Computed values

Compound  Symmetry  System  Theory  Remark  Result
Pt2Ge  P31m  Ga incorporated on the Pt sublattice (11-fold site), substituted fraction x = 1/18  GGA-PBEsol  -  density of states within about 0.4 eV of the Fermi energy 0.199 states/eV per atom
D024 Pt3Ti  -  Na incorporated on the Pt sublattice (site 1 of 2), 2.78% Na doping  GGA-PBEsol  doubtful: the average over energy may be far from the value at the Fermi level itself, and can even change the other way  density of states within about 0.4 eV of the Fermi energy 0.551 states/eV per atom
VTl2F6  Fm-3m  neutral Tl on the vanadium site, simulation box of 36 atoms  optB88-vdW  -  density of states within about 0.4 eV of the Fermi energy 0.332 states/eV per atom; electron spin polarization in an energy window around E_F 94.96 %; net spin magnetization integrated over the cell 1.995 μ_B; highest spin moment of any atom 0.624 μ_B
AuPd5  C2/m  neutral Au on the Pd site (site 3 of 3), simulation box of 36 atoms  r²SCAN  -  density of states within about 0.4 eV of the Fermi energy 1.452 states/eV per atom
Ni7Sc3B2  C2/m  neutral Ni vacancy defect (12-fold site), simulation box of 36 atoms  LDA  -  density of states within about 0.4 eV of the Fermi energy 0.621 states/eV per atom
MnYMg14  P-6m2  neutral Mg vacancy defect (next to 10 Mg and 2 Y), simulation box of 32 atoms  r²SCAN  -  density of states within about 0.4 eV of the Fermi energy 0.500 states/eV per atom; electron spin polarization in an energy window around E_F -7.26 %; net spin magnetization integrated over the cell 8.97 μ_B; highest spin moment of any atom 4.140 μ_B
Al5TaTi4  P2/m  -  HSE12  -  density of states within about 0.4 eV of the Fermi energy 0.458 states/eV per atom
Ir3HfCa2  P6_3/mmc  neutral Hf vacancy defect, simulation box of 36 atoms  HSE12  -  density of states within about 0.4 eV of the Fermi energy 0.399 states/eV per atom
Pt2Co  I4_1/amd  -  r²SCAN  -  density of states within about 0.4 eV of the Fermi energy 0.791 states/eV per atom; electron spin polarization in an energy window around E_F -40.10 %; highest spin moment of any atom 2.281 μ_B
Au2PtY  I-4m2  neutral Pt vacancy defect, simulation box of 36 atoms  HSE  -  density of states within about 0.4 eV of the Fermi energy 0.286 states/eV per atom
Au4GaSnSb2  I4/mmm  neutral Sb-on-Au antisite (next to 1 Ga, 4 Sb and 1 Sn), 32-atom cell  GGA-PBEsol  -  density of states within about 0.4 eV of the Fermi energy 0.425 states/eV per atom
Cu2NiCo  P3m1  -  HSE  -  density of states within about 0.4 eV of the Fermi energy 0.290 states/eV per atom; electron spin polarization in an energy window around E_F -19.74 %; highest spin moment of any atom 1.868 μ_B
In2AuTi  P4/mmm  -  r²SCAN  -  density of states within about 0.4 eV of the Fermi energy 0.526 states/eV per atom
Y2Ir4Ge3Si  P-4m2  -  HSE  -  density of states within about 0.4 eV of the Fermi energy 0.382 states/eV per atom
Al3Ti  I4/mmm  Hg incorporated on the Al sublattice (site 1 of 5), 8.33% Hg doping  r²SCAN  -  density of states within about 0.4 eV of the Fermi energy 0.410 states/eV per atom
InNi6Ta  P4/mmm  neutral In on the Ta site, simulation box of 32 atoms  r²SCAN  -  density of states within about 0.4 eV of the Fermi energy 0.726 states/eV per atom
NbTaCN  P6_3mc  -  HSE  -  density of states within about 0.4 eV of the Fermi energy 0.255 states/eV per atom
InZn3Pd4La2  P-4m2  -  GGA-PBEsol  -  density of states within about 0.4 eV of the Fermi energy 0.575 states/eV per atom
GaNi14W  P4/mmm  -  HLE17  -  density of states within about 0.4 eV of the Fermi energy 1.087 states/eV per atom; electron spin polarization in an energy window around E_F -51.51 %; highest spin moment of any atom 0.714 μ_B
Ti2In5  P4/mbm  -  HSE  -  density of states within about 0.4 eV of the Fermi energy 0.490 states/eV per atom
Zn3Ag4  P6/mmm  -  r²SCAN  doubtful: the cell's symmetry or starting geometry may have kept it from a lower structure  density of states within about 0.4 eV of the Fermi energy 0.316 states/eV per atom
Ga2RuY6  P31m  neutral Ru on the Ga site, simulation box of 27 atoms  GGA-PBEsol  doubtful: the average over energy may be far from the value at the Fermi level itself, and can even change the other way  density of states within about 0.4 eV of the Fermi energy 1.041 states/eV per atom
CuPdCa2P2  P-6m2  -  OFR2  doubtful  density of states within about 0.4 eV of the Fermi energy 0.264 states/eV per atom
CuAu11Sr  P-1  neutral Au vacancy defect (next to 10 Au), simulation box of 26 atoms  HSE  -  density of states within about 0.4 eV of the Fermi energy 0.218 states/eV per atom
Al4CuMo  I4/mmm  In incorporated on the Al sublattice, substituted fraction x = 1/16  LDA  -  density of states within about 0.4 eV of the Fermi energy 0.186 states/eV per atom
ZnCuBa2O4  P4/mmm  -  HSE12s  -  density of states within about 0.4 eV of the Fermi energy 0.077 states/eV per atom
ZnFe4Ta  F-43m  -  r²SCAN+rVV10  -  density of states within about 0.4 eV of the Fermi energy 0.613 states/eV per atom; electron spin polarization in an energy window around E_F -5.18 %; highest spin moment of any atom 2.189 μ_B
La6Ge2AsTe3  P-1  neutral Ge interstitial, simulation box of 36 atoms  HSE12s  -  density of states within about 0.4 eV of the Fermi energy 0.252 states/eV per atom
Sc5CCl8  C2/m  S incorporated on the Cl sublattice (site 2 of 4), substituted fraction x = 1/16  GGA-PBEsol  -  density of states within about 0.4 eV of the Fermi energy 0.345 states/eV per atom
AuTi4C2As  P-6m2  Ag incorporated on the Au sublattice, substituted fraction x = 1/4  rMS-RPBEl  -  density of states within about 0.4 eV of the Fermi energy 0.616 states/eV per atom
ordered Zr2.5Ti0.5Zn2  P4/mmm  -  GGA-PBEsol  -  density of states within about 0.4 eV of the Fermi energy 0.836 states/eV per atom
Nb3Hf5CN7  Pm  neutral C interstitial, simulation box of 32 atoms  GGA-PBEsol  -  density of states within about 0.4 eV of the Fermi energy 0.338 states/eV per atom